formula	symmetry	theory	result
NaLiAlF5	C2/c	r²SCAN	electric field gradient (EFG) Vzz at sodium nuclei 1.23 ×10²¹ V/m²; quadrupole asymmetry parameter for sodium 0.37; magnitude of e²qQ/h at the Na site 3.10 MHz; frequency of the uppermost Na NQR line 1.59 MHz; electric field gradient (EFG) Vzz at lithium nuclei 0.054 ×10²¹ V/m²; quadrupole asymmetry parameter for lithium 0.33
Pd5Au2Sn	I4/mmm	r²SCAN	electric field gradient (EFG) Vzz at tin nuclei -3.95 ×10²¹ V/m²; quadrupole asymmetry parameter for tin 0.00
ZrV3C	Pnma	r²SCAN	electric field gradient (EFG) Vzz at zirconium nuclei -1.94 ×10²¹ V/m²; quadrupole asymmetry parameter for zirconium 0.78; magnitude of e²qQ/h at the Zr site 8.24 MHz; frequency of the uppermost Zr NQR line 2.26 MHz; electric field gradient (EFG) Vzz at carbon nuclei -0.39 ×10²¹ V/m²; quadrupole asymmetry parameter for carbon 0.57
monoclinic Ba2Ir3SbO12	C2, #5	r²SCAN	electric field gradient (EFG) Vzz at barium nuclei 2.56 ×10²¹ V/m²; quadrupole asymmetry parameter for barium 0.77; magnitude of e²qQ/h at the Ba site 14.6 MHz; frequency of the uppermost Ba NQR line 7.98 MHz; electric field gradient (EFG) Vzz at antimony nuclei 4.63 ×10²¹ V/m²; quadrupole asymmetry parameter for antimony 0.21
tetragonal LaMgCu2Zn	I-4m2, #119	r²SCAN	electric field gradient (EFG) Vzz at lanthanum nuclei 2.67 ×10²¹ V/m²; quadrupole asymmetry parameter for lanthanum 0.00; magnitude of e²qQ/h at the La site 13.3 MHz; frequency of the uppermost La NQR line 2.85 MHz; electric field gradient (EFG) Vzz at magnesium nuclei -0.83 ×10²¹ V/m²; quadrupole asymmetry parameter for magnesium 0.00
Rb2TeSe	Pnma	r2SCAN+rVV10	electric field gradient (EFG) Vzz at rubidium nuclei 4.05 ×10²¹ V/m²; quadrupole asymmetry parameter for rubidium 0.69; magnitude of e²qQ/h at the Rb site 13.1 MHz; frequency of the uppermost Rb NQR line 7.03 MHz; electric field gradient (EFG) Vzz at tellurium nuclei 101 ×10²¹ V/m²; quadrupole asymmetry parameter for tellurium 0.02
triclinic KRuH2Cl8	P-1, #2	r2SCAN+rVV10	electric field gradient (EFG) Vzz at potassium nuclei -0.49 ×10²¹ V/m²; quadrupole asymmetry parameter for potassium 0.48; magnitude of e²qQ/h at the K site 0.715 MHz; frequency of the uppermost K NQR line 0.371 MHz; electric field gradient (EFG) Vzz at ruthenium nuclei -3.25 ×10²¹ V/m²; quadrupole asymmetry parameter for ruthenium 0.66
trigonal LaGaGe	P3m1, #156	r²SCAN	electric field gradient (EFG) Vzz at lanthanum nuclei 5.84 ×10²¹ V/m²; quadrupole asymmetry parameter for lanthanum 0.00; magnitude of e²qQ/h at the La site 29.1 MHz; frequency of the uppermost La NQR line 6.23 MHz; electric field gradient (EFG) Vzz at gallium nuclei -2.77 ×10²¹ V/m²; quadrupole asymmetry parameter for gallium 0.00
Zn2Ti2SnO7	Cmcm	r²SCAN	electric field gradient (EFG) Vzz at zinc nuclei -0.96 ×10²¹ V/m²; quadrupole asymmetry parameter for zinc 0.84; magnitude of e²qQ/h at the Zn site 2.83 MHz; frequency of the uppermost Zn NQR line 0.767 MHz; electric field gradient (EFG) Vzz at titanium nuclei 3.13 ×10²¹ V/m²; quadrupole asymmetry parameter for titanium 0.19
monoclinic V6Cr2Al	C2/m, #12	r²SCAN	electric field gradient (EFG) Vzz at chromium nuclei 2.56 ×10²¹ V/m²; quadrupole asymmetry parameter for chromium 0.78; magnitude of e²qQ/h at the Cr site 9.30 MHz; frequency of the uppermost Cr NQR line 5.10 MHz; electric field gradient (EFG) Vzz at aluminum nuclei 0.48 ×10²¹ V/m²; quadrupole asymmetry parameter for aluminum 0.08
monoclinic LiCdInO3	P21/m, #11	r²SCAN	electric field gradient (EFG) Vzz at indium nuclei 3.39 ×10²¹ V/m²; quadrupole asymmetry parameter for indium 0.91; magnitude of e²qQ/h at the In site 63.2 MHz; frequency of the uppermost In NQR line 9.80 MHz
Li2PbSiSe4	Cm	r²SCAN	electric field gradient (EFG) Vzz at silicon nuclei 0.36 ×10²¹ V/m²; quadrupole asymmetry parameter for silicon 0.20
tetragonal La2ScTe2S2	I4/mmm, #139	r2SCAN+rVV10	electric field gradient (EFG) Vzz at lanthanum nuclei -2.91 ×10²¹ V/m²; quadrupole asymmetry parameter for lanthanum 0.00; magnitude of e²qQ/h at the La site 14.5 MHz; frequency of the uppermost La NQR line 3.11 MHz; electric field gradient (EFG) Vzz at scandium nuclei 6.06 ×10²¹ V/m²; quadrupole asymmetry parameter for scandium 0.00
tetragonal Sc5Bi4Te	I4/m, #87	r2SCAN+rVV10	electric field gradient (EFG) Vzz at bismuth nuclei -1.63 ×10²¹ V/m²; quadrupole asymmetry parameter for bismuth 0.06; magnitude of e²qQ/h at the Bi site 16.6 MHz; frequency of the uppermost Bi NQR line 2.76 MHz; electric field gradient (EFG) Vzz at tellurium nuclei -0.06 ×10²¹ V/m²; quadrupole asymmetry parameter for tellurium 0.00
beta-thorium tetrachloride	-	r2SCAN+rVV10	electric field gradient (EFG) Vzz at thorium nuclei 17.8 ×10²¹ V/m²; quadrupole asymmetry parameter for thorium 0.00; magnitude of e²qQ/h at the Th site 1341 MHz; frequency of the uppermost Th NQR line 402 MHz; electric field gradient (EFG) Vzz at chlorine nuclei 5.50 ×10²¹ V/m²; quadrupole asymmetry parameter for chlorine 0.17
tetragonal AgZnPS4	I-4, #82	r²SCAN	electric field gradient (EFG) Vzz at phosphorus nuclei 0.15 ×10²¹ V/m²; quadrupole asymmetry parameter for phosphorus 0.00; electric field gradient (EFG) Vzz at sulfur nuclei 17.9 ×10²¹ V/m²; quadrupole asymmetry parameter for sulfur 0.41; magnitude of e²qQ/h at the S site 30.0 MHz; frequency of the uppermost S NQR line 15.4 MHz